DFT results

DFT-r2SCAN gives atomic Al(ads) on the Al/Ni-terminated (211) plane of CsCl-type NiAl (surface reconstruction not considered) (remark: not checked against measurements) an effective formation energy (against the bulk, stoichiometric crystal at 300 °C) of 0.25 eV.
RPBE predicts that titanium-on-aluminum-site plus aluminum monovacancy pair in titanium trialuminide [#139] (tetragonal D0_22-ordered, space group I4/mmm (No. 139)) (remark: the same calculation in r2SCAN missed its lab check on diffusion in compounds; its lowest form is Ti vacancy plus 2 × Ti on Al's site; uses lower magnetic states in which it wasn't relaxed) has an effective formation energy (stoichiometric crystal at 300 °C) of 2.97 eV.
RPBE gives a Si self-interstitial (Siᵢ) in nickel disilicide [#225] (remark: not checked against measurements; its lowest form is Si on Ni's site plus Ni interstitial; which defect holds an off-stoichiometry is unsure) an effective formation energy (stoichiometric crystal at 300 °C) of 3.02 eV and a binding energy (positive if they attract) (Si on Ni's site and Ni interstitial) of 0.09 eV.
RPBE gives aluminum–niobium divacancy in niobium trialuminide [#139] (tetragonal D0_22-ordered, space group I4/mmm (No. 139)) (remark: the same calculation in r2SCAN missed its lab check on diffusion in compounds) an effective formation energy (stoichiometric crystal at 300 °C) of 3.14 eV.
DFT-PBEsol predicts that an adsorbed Al atom on the La termination of C15 Al₂La(100) (bulk-truncated surface, most stable termination) (remark: not checked against measurements; this ideal face wouldn't be stable in equilibrium) has an effective formation energy (against the bulk, stoichiometric crystal at 300 °C) of 0.07 eV.
DFT-PBEsol predicts that Ru(ads) on the CsCl-type RuAl(210) surface (Al termination) (bulk-truncated surface, most stable termination) (remark: not checked against measurements; its lowest form is Ru on Al's site plus Al adatom; uses lower magnetic states in which it wasn't relaxed) has an effective formation energy (against the bulk, stoichiometric crystal at 300 °C) of 1.19 eV.
DFT-PBEsol predicts that the Si vacancy on the Si-terminated (211) surface of CuAl₂-type Ta₂Si (surface reconstruction not considered) (remark: not checked against measurements; its lowest form is Ta vacancy plus Ta on Si's site; another, rearranged cut of this plane is lower; this ideal face wouldn't be stable in equilibrium) has an effective formation energy (against the bulk, stoichiometric crystal at 300 °C) of 1.14 eV.
DFT-r2SCAN predicts that the tantalum adatom on the silicon-terminated (10-10) face of C40-phase TaSi₂ (most stable of the surface-atom displacements tried in the original surface cell) (remark: not checked against measurements; its lowest form is Ta on Si's site plus Si adatom; uses lower magnetic states in which it wasn't relaxed; this form of the face wouldn't be stable in equilibrium) has an effective formation energy (against the bulk, stoichiometric crystal at 300 °C) of 1.72 eV.
DFT-r2SCAN gives palladium-on-silicon-site plus silicon monovacancy pair in palladium monosilicide [#62] (remark: this method missed its lab check on diffusion in compounds) an effective formation energy (stoichiometric crystal at 300 °C) of 2.65 eV.
DFT-r2SCAN gives Si surface vacancy on Pt₂Si(001) (I4/mmm, Si-terminated) (bulk-truncated surface, most stable termination) (remark: not checked against measurements; this ideal face wouldn't be stable in equilibrium) an effective formation energy (against the bulk, stoichiometric crystal at 300 °C) of -0.33 eV.
DFT-r2SCAN predicts that the Si vacancy on Si-terminated CsCl-type OsSi(111) (ideal cut, lowest-energy termination) (remark: not checked against measurements; this ideal face wouldn't be stable in equilibrium; uses lower magnetic states in which it wasn't relaxed) has an effective formation energy (against the bulk, stoichiometric crystal at 300 °C) of 2.00 eV.
DFT-PBEsol predicts that the Si vacancy at the Lu-terminated LuSi(010) surface (CrB structure) (bulk-truncated surface, most stable termination) (remark: not checked against measurements; uses lower magnetic states in which it wasn't relaxed; this ideal face wouldn't be stable in equilibrium) has an effective formation energy (against the bulk, stoichiometric crystal at 300 °C) of 1.80 eV.